Calculated properties

Sr<sub>6</sub>AgIn<sub>5</sub> (Cmmm, No. 65) by r2SCAN meta-GGA => ε<sub>2</sub> at 0.5 eV excluding the intraband (Drude) term 60, ε<sub>2</sub> at 0.75 eV excluding the intraband (Drude) term 28, ε<sub>2</sub> at 1 eV excluding the intraband (Drude) term 22, ε<sub>2</sub> at 1.25 eV excluding the intraband (Drude) term 16, ε<sub>2</sub> at 1.5 eV excluding the intraband (Drude) term 15, ε<sub>2</sub> at 2 eV excluding the intraband (Drude) term 12